Simulation summary

C16H24Cl4CuN2 [No. 5] by HSE06 hybrid DFT -> calculated smallest direct band-gap energy Eg,dir 3.36 eV